First-principles data

We ran r2SCAN meta-GGA on tetragonal intermetallic Hf₁₂TiAl₃ (P4/mmm, #123) and found that its average QTAIM atomic volume of Hf is 20.6 Å^3, its average QTAIM atomic volume of Ti is 14.8 Å^3 and its average QTAIM atomic volume of Al is 21.8 Å^3. When monoclinic C₁₆H₈Cl₂CuN₂O₄ (P2₁, #4) is calculated with r2SCAN+rVV10, the average QTAIM atomic volume of N is 12.1 Å^3, the average QTAIM atomic volume of H is 5.9 Å^3, the average QTAIM atomic volume of Cu is 11.0 Å^3, the average QTAIM atomic volume of C is 9.1 Å^3, the average QTAIM atomic volume of O is 15.9 Å^3 and the average QTAIM atomic volume of Cl is 29.8 Å^3. We ran r2SCAN+rVV10 on monoclinic KTbGeS₄ (P2₁, #4) and found that its average QTAIM atomic volume of K is 21.6 Å^3, its average QTAIM atomic volume of Tb is 16.3 Å^3, its average QTAIM atomic volume of Ge is 12.0 Å^3 and its average QTAIM atomic volume of S is 31.1 Å^3. We ran r2SCAN+rVV10 on Ba3Sr3As2P4 (P-62m) and found that its average QTAIM atomic volume of Ba is 28.4 Å^3, its average QTAIM atomic volume of Sr is 22.8 Å^3, its average QTAIM atomic volume of As is 38.6 Å^3 and its average QTAIM atomic volume of P is 37.6 Å^3. We ran r2SCAN meta-GGA on Zn3Ga12Al (P-1) and found that its average QTAIM atomic volume of Zn is 15.9 Å^3, its average QTAIM atomic volume of Ga is 18.2 Å^3 and its average QTAIM atomic volume of Al is 13.9 Å^3. When trigonal ytterbium rhenium oxide (YbRe₂O₈) (P-3m1, #164) is calculated with r2SCAN+rVV10, the average QTAIM atomic volume of Yb is 14.1 Å^3, the average QTAIM atomic volume of Re is 11.4 Å^3 and the average QTAIM atomic volume of O is 16.1 Å^3. We ran r2SCAN meta-GGA on Hf4ZrZn5 (P4/mmm) and found that its average QTAIM atomic volume of Hf is 16.7 Å^3, its average QTAIM atomic volume of Zr is 16.8 Å^3 and its average QTAIM atomic volume of Zn is 18.8 Å^3. We ran r2SCAN meta-GGA on orthorhombic Zn₂OF₂ (Ibam, #72) and found that its average QTAIM atomic volume of Zn is 10.0 Å^3, its average QTAIM atomic volume of O is 12.7 Å^3 and its average QTAIM atomic volume of F is 13.1 Å^3. We ran r2SCAN meta-GGA on CaLaPtSi3 (Fmmm) and found that its average QTAIM atomic volume of Ca is 13.8 Å^3, its average QTAIM atomic volume of La is 21.9 Å^3, its average QTAIM atomic volume of Pt is 29.6 Å^3 and its average QTAIM atomic volume of Si is 21.0 Å^3. When monoclinic lanthanum cobalt fluoride (La₂CoF₈) (C2/m, #12) is calculated with r2SCAN+U, the average QTAIM atomic volume of La is 17.9 Å^3, the average QTAIM atomic volume of Co is 9.3 Å^3 and the average QTAIM atomic volume of F is 15.4 Å^3. When rhombohedral TlLa(SO₄)₂ (R-3m, #166) is calculated with r2SCAN meta-GGA, the average QTAIM atomic volume of Tl is 28.7 Å^3, the average QTAIM atomic volume of La is 18.1 Å^3, the average QTAIM atomic volume of S is 3.4 Å^3 and the average QTAIM atomic volume of O is 14.9 Å^3. When hexagonal BiTi₄N₂S (P-6m2, #187) is calculated with r2SCAN meta-GGA, the average QTAIM atomic volume of Bi is 27.3 Å^3, the average QTAIM atomic volume of Ti is 9.5 Å^3, the average QTAIM atomic volume of N is 12.3 Å^3 and the average QTAIM atomic volume of S is 19.7 Å^3. We ran r2SCAN+rVV10 on triclinic C₉H₉N₃O₆ (P-1, #2) and found that its average QTAIM atomic volume of C is 7.9 Å^3, its average QTAIM atomic volume of H is 5.8 Å^3, its average QTAIM atomic volume of O is 15.5 Å^3 and its average QTAIM atomic volume of N is 11.5 Å^3. When tetragonal intermetallic ScRhCuZn (I-4m2, #119) is calculated with r2SCAN meta-GGA, the average QTAIM atomic volume of Sc is 9.9 Å^3, the average QTAIM atomic volume of Rh is 20.2 Å^3, the average QTAIM atomic volume of Cu is 14.7 Å^3 and the average QTAIM atomic volume of Zn is 13.8 Å^3. We ran r2SCAN meta-GGA on LaCuGa5 (P4/mmm) and found that its average QTAIM atomic volume of La is 20.9 Å^3, its average QTAIM atomic volume of Cu is 14.8 Å^3 and its average QTAIM atomic volume of Ga is 20.0 Å^3. When KMgInCl4 (P21/m) is calculated with r2SCAN+rVV10, the average QTAIM atomic volume of K is 21.3 Å^3, the average QTAIM atomic volume of Mg is 5.8 Å^3, the average QTAIM atomic volume of In is 30.9 Å^3 and the average QTAIM atomic volume of Cl is 35.9 Å^3. When WPtCu (P4/nmm) is calculated with r2SCAN meta-GGA, the average QTAIM atomic volume of W is 14.5 Å^3, the average QTAIM atomic volume of Pt is 16.9 Å^3 and the average QTAIM atomic volume of Cu is 11.2 Å^3. When rhombohedral intermetallic FeNi₆Pt₁₂ (R-3, #148) is calculated with r2SCAN meta-GGA, the average QTAIM atomic volume of Fe is 9.4 Å^3, the average QTAIM atomic volume of Ni is 10.2 Å^3 and the average QTAIM atomic volume of Pt is 16.2 Å^3. When monoclinic mercury platinum chloride (HgPtCl₅) (C2/c, #15) is calculated with r2SCAN+rVV10, the average QTAIM atomic volume of Hg is 22.4 Å^3, the average QTAIM atomic volume of Pt is 15.8 Å^3 and the average QTAIM atomic volume of Cl is 26.4 Å^3. When monoclinic intermetallic Ti₂Nb₆Sn (C2/m, #12) is calculated with r2SCAN meta-GGA, the average QTAIM atomic volume of Ti is 12.3 Å^3, the average QTAIM atomic volume of Nb is 19.1 Å^3 and the average QTAIM atomic volume of Sn is 24.3 Å^3. We ran r2SCAN meta-GGA on tetragonal intermetallic Y₅Pd₂Au (I4/mcm, #140) and found that its average QTAIM atomic volume of Y is 18.7 Å^3, its average QTAIM atomic volume of Pd is 31.4 Å^3 and its average QTAIM atomic volume of Au is 41.5 Å^3. When Cs3PrPm2S6 (C2/m) is calculated with r2SCAN+rVV10, the average QTAIM atomic volume of Cs is 36.4 Å^3, the average QTAIM atomic volume of Pr is 20.1 Å^3, the average QTAIM atomic volume of Pm is 18.8 Å^3 and the average QTAIM atomic volume of S is 33.6 Å^3. We ran r2SCAN+U+rVV10 on hexagonal cesium trichlorovanadate(II) (P6₃/mmc, #194) and found that its average QTAIM atomic volume of Cs is 36.0 Å^3, its average QTAIM atomic volume of V is 10.9 Å^3 and its average QTAIM atomic volume of Cl is 29.0 Å^3. When monoclinic manganese chromium oxide (Mn₅CrO₈) (C2/m, #12) is calculated with r2SCAN+U, the average QTAIM atomic volume of Mn is 9.5 Å^3, the average QTAIM atomic volume of Cr is 7.8 Å^3 and the average QTAIM atomic volume of O is 12.5 Å^3. We ran r2SCAN+U on monoclinic strontium vanadium oxide (SrV₃O₈) (C2/m, #12) and found that its average QTAIM atomic volume of Sr is 17.8 Å^3, its average QTAIM atomic volume of V is 7.3 Å^3 and its average QTAIM atomic volume of O is 16.0 Å^3. We ran r2SCAN meta-GGA on tetragonal intermetallic Sr₂NiZn₄Ga₃ (P-4m2, #115) and found that its average QTAIM atomic volume of Sr is 18.8 Å^3, its average QTAIM atomic volume of Ni is 18.1 Å^3, its average QTAIM atomic volume of Zn is 18.6 Å^3 and its average QTAIM atomic volume of Ga is 21.7 Å^3. When CuInTeS (Cc) is calculated with r2SCAN+rVV10, the average QTAIM atomic volume of Cu is 15.5 Å^3, the average QTAIM atomic volume of In is 21.4 Å^3, the average QTAIM atomic volume of Te is 37.0 Å^3 and the average QTAIM atomic volume of S is 26.1 Å^3. When PdPtSi (Pnma) is calculated with r2SCAN meta-GGA, the average QTAIM atomic volume of Pd is 15.6 Å^3, the average QTAIM atomic volume of Pt is 19.0 Å^3 and the average QTAIM atomic volume of Si is 8.9 Å^3. When orthorhombic barium palladium silicide (BaPdSi₂) (Pmmn, #59) is calculated with r2SCAN meta-GGA, the average QTAIM atomic volume of Ba is 28.3 Å^3, the average QTAIM atomic volume of Pd is 22.6 Å^3 and the average QTAIM atomic volume of Si is 20.2 Å^3. When tetragonal Ba₂GdO₃Br (P4/nmm, #129) is calculated with r2SCAN meta-GGA, the average QTAIM atomic volume of Ba is 25.7 Å^3, the average QTAIM atomic volume of Gd is 14.6 Å^3, the average QTAIM atomic volume of O is 16.7 Å^3 and the average QTAIM atomic volume of Br is 36.3 Å^3. When monoclinic potassium silver fluoride (KAgF₅) (C2/m, #12) is calculated with r2SCAN meta-GGA, the average QTAIM atomic volume of K is 18.8 Å^3, the average QTAIM atomic volume of Ag is 10.8 Å^3 and the average QTAIM atomic volume of F is 14.7 Å^3. When monoclinic cesium sodium protactinium sulfide (CsNaPaS₃) (P2₁/m, #11) is calculated with r2SCAN+rVV10, the average QTAIM atomic volume of Cs is 37.5 Å^3, the average QTAIM atomic volume of Na is 10.2 Å^3, the average QTAIM atomic volume of Pa is 20.9 Å^3 and the average QTAIM atomic volume of S is 35.9 Å^3.